According to linear response in r²SCAN, TcTi$_{3}$Zr$_{5}$ (R3) (spin-orbit: if heavy) has a λ of 1.06.